Computed values

## Y3Sc4GaN8 [No. 6]
PBE results
formation enthalpy: -1.54 eV per atom

## Pb2ZrTiO6 [No. 99]
PBE results
remark: doubtful: it includes the strain energy of another functional's geometry
formation enthalpy: -2.38 eV per atom